Computed values

* GePbCSn [R3m], (11-20) surface, 4.1 Å film: DFT (PBEsol) mean NN distance 2.252 Å, slab thickness between the outermost nuclei 3.251 Å, minimum interatomic distance 2.097 Å
* CdI2-type FeBr2 [P-3m1], sheet, 5 layers: rev-vdW-DF2 mean NN distance 2.602 Å, distance between the outermost atomic planes 28.02 Å, mean interlayer d-spacing 6.250 Å
* Na₃In₂CoO₆(010) [C2/m, #12], 4.7 Å slab: DFT (r2SCAN) mean NN distance 2.069 Å, slab thickness between the outermost nuclei 3.123 Å, minimum interatomic distance 1.976 Å
* MgGeBr6 [R3], sheet, 1 layer: PBE+D3(BJ) mean NN distance 2.535 Å, distance between the outermost atomic planes 2.959 Å, a-axis length 6.527 Å
* Lu2S3 [R-3c], (0001) surface, 9.0 Å film: DFT (PBEsol) mean NN distance 2.605 Å, slab thickness between the outermost nuclei 6.052 Å, minimum interatomic distance 2.543 Å
* VCoCu(100) [I4mm, #107], 7.5 Å slab: DFT (PBE) mean NN distance 2.385 Å, slab thickness between the outermost nuclei 6.278 Å, minimum interatomic distance 2.301 Å
* Sb₂Se₂Te [R3m, #160], freestanding sheet, 1 layer thick: PBE+D3(BJ) mean NN distance 2.905 Å, distance between the outermost atomic planes 6.985 Å, a-axis length 4.087 Å
* Ru₂GeSi(100) [P2₁, #4], 4.8 Å slab: DFT (PBE) mean NN distance 2.435 Å, slab thickness between the outermost nuclei 3.382 Å, minimum interatomic distance 2.376 Å
* GaNbS₂Se₂ [Pm, #6], freestanding sheet, number of layers: 2: PBE+D3(BJ) mean NN distance 2.437 Å, distance between the outermost atomic planes 9.004 Å, mean interlayer d-spacing 5.876 Å
* NiIBr [R3m, #160], freestanding sheet, 1 layer thick: rev-vdW-DF2 mean NN distance 2.615 Å, distance between the outermost atomic planes 2.919 Å, a-axis length 3.791 Å
* Cu₂O(111) [Pn-3m, #224], 7.5 Å slab: DFT (PBE) mean NN distance 1.858 Å, slab thickness between the outermost nuclei 6.278 Å, minimum interatomic distance 1.838 Å
* orthorhombic Co₂P(001), 6.5 Å slab: DFT (PBEsol) mean NN distance 2.168 Å, slab thickness between the outermost nuclei 5.043 Å, minimum interatomic distance 2.127 Å
* LiInSe₂(010) [Pna2₁, #33], 12.8 Å slab: DFT (PBE) mean NN distance 2.552 Å, slab thickness between the outermost nuclei 11.16 Å, minimum interatomic distance 2.467 Å
* MgSb2 [P21/m], (010) surface, 4.0 Å film: DFT (PBEsol) mean NN distance 2.785 Å, slab thickness between the outermost nuclei 1.956 Å, minimum interatomic distance 2.754 Å
* 3R-WS₂, freestanding sheet, number of layers: 3: rev-vdW-DF2 mean NN distance 2.417 Å, distance between the outermost atomic planes 15.58 Å, mean interlayer d-spacing 6.211 Å
* LaAuGe(11-20) [P6₃mc, #186], 6.7 Å slab: DFT (PBEsol) mean NN distance 2.776 Å, slab thickness between the outermost nuclei 4.844 Å, minimum interatomic distance 2.622 Å